{"compound": "MgRhGa", "space_group": "P-62m", "method": "PET-MAD-S 1.6 (machine-learned potential)", "V/N [Å³/atom]": 16}
{"compound": "Ba₂AgAuO₄", "space_group": "#12", "method": "r2SCAN meta-GGA", "ρ_calc [g/cm³]": 7.436, "average nearest-neighbour interatomic distance [Å]": 2.188, "cell parameter a [Å]": 7.365, "cell parameter along the b axis [Å]": 10.17, "c-axis length [Å]": 3.838, "interaxial angle β in the conventional cell [degrees]": 90.18}
{"compound": "epsilon-indium monoselenide", "method": "HSE06+D3", "V/N [Å³/atom]": 30}
{"compound": "BaCu₂P₄", "space_group": "#139", "method": "rMS-RPBEl", "density of states N(E) averaged over approximately EF ± 0.2 eV [states/eV per atom]": 0.323}
{"compound": "Nb₂ReZn", "space_group": "#123", "method": "r2SCAN meta-GGA", "remark": "without LO-TO splitting", "highest Γ-point phonon frequency [cm-1]": 235}
{"compound": "L12 TiIr₃", "system": "under biaxial strain of +2% in the (111) plane, other dimensions fixed", "method": "r2SCAN meta-GGA", "average nearest-neighbour interatomic distance [Å]": 2.741, "d_min(Ir–first shell) [Å]": 2.741, "first-shell Ir bond distance (max.) [Å]": 2.777}
{"compound": "AlLaZnIn₂", "space_group": "#119", "method": "r²SCAN+SOC", "formation enthalpy [eV per atom]": -0.4}
{"compound": "LiNaAl₂S₄", "space_group": "#82", "system": "in the LiAgAl₂S₄ lattice", "method": "r2SCAN meta-GGA", "lowest zone-center optical phonon frequency (negative if imaginary) [cm-1]": 103.7, "mean electronic dielectric constant ε∞": 3.868, "orientationally averaged refractive index in the long-wavelength limit": 1.967, "linear birefringence (e-ray index minus o-ray index)": 0.043}